Computed values

orthorhombic intermetallic V<sub>5</sub>W<sub>2</sub>Os (space group Amm2) by r2SCAN meta-GGA => net spin moment 0.00 μB/atom
rhombohedral manganese technetium oxide MnTcO<sub>3</sub> (space group R32) by HSE06 hybrid DFT => net spin moment 0.00 μB/atom
rhombohedral manganese selenide MnSe (space group R3m) by DFT (PBE) => net spin moment 0.80 μB/atom
monoclinic Ba<sub>2</sub>TiOF<sub>6</sub> (space group Cc) by HSE06 hybrid DFT => net spin moment 0.00 μB/atom
orthorhombic As<sub>2</sub>O<sub>3</sub> (space group P2<sub>1</sub>2<sub>1</sub>2) by r2SCAN+D4 => net spin moment 0.00 μB/atom
monoclinic potassium strontium cobalt fluoride KSrCoF<sub>6</sub> (space group C2/m) by r2SCAN+U => net spin moment 0.00 μB/atom
triclinic Ca<sub>2</sub>MnSbO<sub>6</sub> (space group P-1) by r2SCAN+U => net spin moment 0.40 μB/atom
hexagonal intermetallic TiCuAl (space group P6<sub>3</sub>/mmc) by r2SCAN meta-GGA => net spin moment 0.00 μB/atom
rhombohedral BaCa(CO<sub>3</sub>)<sub>2</sub> (space group R32) by HSE06 hybrid DFT => net spin moment 0.00 μB/atom
rhombohedral intermetallic Li<sub>3</sub>Ga<sub>2</sub> (space group R-3m) by DFT (PBE) => net spin moment 0.00 μB/atom
triclinic lithium manganese molybdenum oxide LiMnMo<sub>2</sub>O<sub>8</sub> (space group P-1) by r2SCAN+U => net spin moment 0.00 μB/atom
CsCaThCl7 (space group Cmcm) by r2SCAN+rVV10 => net spin moment 0.00 μB/atom